[r²SCAN molecular dynamics] bare Pt(111), one impact of a neutral 4 eV Xe atom, incident at 45° from the normal, on a line that passes 0.89 Å from Pt at the top and 1.11 Å from Pt at the top, slab at 0 K (remark: one trajectory, not a mean): maximum depth d_max of Xe below the topmost host atom (negative above it) = -2.05 angstrom, distance of closest approach between the projectile and any Pt atom = 2.25 angstrom, maximum Pt recoil energy in the slab = 0.95 eV